DFT results

PBEsol predicts that the band of the Al-O stretch of OH bonded to Al (mixed with the Al-O stretch of O bonded to Al, Ga and Zn; the higher in wavenumber of 2 such; one mode per cell) at the reacting site after the step O-AlMe(OiPr)* + H2O → O-Al(OH)(OiPr)* + CH4 (earlier: AlMe2(OiPr) monomer binds at O-H and loses Me as CH4) on amorphous InGaZnO4 with 6.9 OH per nm² (1.2 nm² cell) (remark: one small patch, and a learned potential made the glass; the product may have lower forms) has a mean length of the stretching bonds of 1.713 Å.

PBEsol gives the band of the O-H stretch of OH bonded to Hf and Si (one mode per cell) at the reacting site before the step O-H* + O-HfCl3* → (O)2HfCl2* + HCl (earlier: HfCl4 binds at O-H and loses Cl as HCl) on Si(100)-(2×1), with one OH and one H on each dimer, and every OH on the same side of the row (1.2 nm² cell) a mean length of the stretching bonds of 0.984 Å.

PBEsol gives the band of the antisymmetric Si-C stretch of CH3 bonded to Si (mixed with the rock of CH3 bonded to Si; one mode per cell) at the reacting site after the step O-H* + SiMe2(NMe2)2 → O-SiMe2(NMe2)* + HNMe2 on hydroxylated α-Al2O3(0001), with 15.3 bridging OH per nm² (1.4 nm² cell) (remark: the product may have lower forms) a mean length of the stretching bonds of 1.877 Å.

PBEsol gives the band of the N-H stretch of NH bonded to Hf and Si (one mode per cell) at the reacting site after the step N-H* + Hf(NMe2)4 → N-Hf(NMe2)3* + HNMe2 on amorphous Si3N4 surface carrying 4.3 × 10¹⁴ NH2/cm² and 4.3 × 10¹⁴ NH/cm² (cell covering 1.2 square nanometres) (remark: one small patch, and a learned potential made the glass; the product may have lower forms) a mean length of the stretching bonds of 1.029 Å.

rev-vdW-DF2 predicts that the band of the O-H stretch of hydrogen-bonded OH bonded to Si (the higher in wavenumber of 2 such; one mode per cell) at the reacting site after the step Hf-O-H* + ZnEt2 → Hf-O-ZnEt* + C2H6 (earlier: HfCl4 binds at O-H and loses Cl as HCl, then H2O replaces the grafted group's Cl with OH, releasing HCl (three times)) on alpha-cristobalite SiO2 (101) surface carrying 4.9 × 10¹⁴ single silanols/cm² (cell covering 1.6 square nanometres) (remark: the product may have lower forms) has a mean length of the stretching bonds of 0.992 Å.

rev-vdW-DF2 predicts that the band of the Mo-Cl stretch of Cl bonded to Mo (mixed with the motion of the slab's own bonds; one mode per cell) at the reacting site after the step O-H* + MoO2Cl2 → O-MoO2Cl* + HCl on TiN(111) with a full layer of O on the sites of the next N layer and H on one O in three (cell covering 0.9 square nanometres) (remark: an idealized termination; the product may have lower forms) has a mean length of the stretching bonds of 2.254 Å.

r2SCAN+rVV10 gives the band of the C-H stretch of CH bonded to two C and two Ru (2 modes per cell) at the reacting site after the step RuCp2 → C10H9Ru* + H* (RuCp2 dissociates at a C-H bond of a ring) on bare Ru(0001) (1.0 nm² cell) (remark: the product may have lower forms) a mean length of the stretching bonds of 1.086 Å and a Cartesian force constant between the bond's two atoms (along the bond) of 31.9 eV/Å².

r2SCAN+rVV10 predicts that the band of the symmetric Rh-Si stretch of SiH bonded to Cl and two Rh (mixed with the Si-Cl stretch of Cl bonded to Rh and Si; one mode per cell) at the reacting site before the step SiH2Cl* → SiH2* + Cl* (earlier: SiH2Cl2 dissociates at its bond to Cl) on bare Rh(111) (1.0 nm² cell) has a mean length of the stretching bonds of 2.278 Å, a Cartesian force constant between the bond's two atoms (along the bond) of 9.1 eV/Å² and a share of the named motion in the band of 53 %.

PBEsol gives the band of the Ga-N stretch of NH bonded to Ga and Si (mixed with the Si-N stretch of NH bonded to Ga and Si; one mode per cell) at the reacting site after the step N-H* + SiMe3(NMe2) → N-SiMe3* + HNMe2 on GaN(10-10) slab with a single H adsorbed on every top-layer N and a single NH2 on every top-layer Ga (cell covering 1.0 square nanometres) (remark: another conformer than in r2SCAN+rVV10; the product may have lower forms) a mean length of the stretching bonds of 1.892 Å.

rev-vdW-DF2 predicts that the band of the W-C stretch of CH bonded to two C and W (mixed with the skeletal bend at CH bonded to two C and W; skeletal bend at C bonded to two C, N and two W; the higher in wavenumber of 2 such; one mode per cell) at the reacting site after the step aniline → NHPh* + H* (aniline dissociates at a bond to H) on pristine W(110) (cell covering 1.1 square nanometres) (remark: the product may have lower forms) has a mean length of the stretching bonds of 2.198 Å.

rev-vdW-DF2 gives the band of the antisymmetric In-C stretch of CH3 bonded to In (one mode per cell) at the reacting site after the step O-H* + InMe3 → O-InMe2* + CH4 on OH-covered monoclinic HfO2(-111) (2.3 terminal OH nm⁻², 2.3 bridging OH nm⁻²) (cell covering 1.3 square nanometres) (remark: the product may have lower forms) a mean length of the stretching bonds of 2.162 Å.

HSE06-D3(BJ) predicts that the band of the Al-N stretch of NH2 bonded to Al (mixed with the motion of the slab's own bonds; the lower in wavenumber of 2 such; 5 modes per cell) at the reacting site before the step N-H* + HfCl4 → N-HfCl3* + HCl on AlN(10-10) slab with a single H adsorbed on every top-layer N and a single NH2 on every top-layer Al (cell covering 0.9 square nanometres) has a mean length of the stretching bonds of 1.828 Å.

r2SCAN+rVV10 gives the band of the symmetric Co-O stretch of O bonded to three Co (one mode per cell) at the reacting site after the step MoO2Cl2 → MoOCl2* + O* on pristine Co(0001) (cell covering 0.8 square nanometres) (remark: the product may have lower forms) a mean length of the stretching bonds of 1.854 Å and a Cartesian force constant between the bond's two atoms (along the bond) of 9.8 eV/Å².

PBEsol predicts that the band of the S-H stretch of hydrogen-bonded SH2 bonded to Zn (the lower in wavenumber of 2 such; one mode per cell) at the reacting site after the step S-H* + SiMe3(NMe2) → S-SiMe3* + HNMe2 on H2S-covered zinc-blende ZnS(110) (one molecule per topmost Zn, degree of dissociation into SH and H equal to 1/3) (cell covering 1.2 square nanometres) (remark: the product may have lower forms) has a mean length of the stretching bonds of 1.518 Å.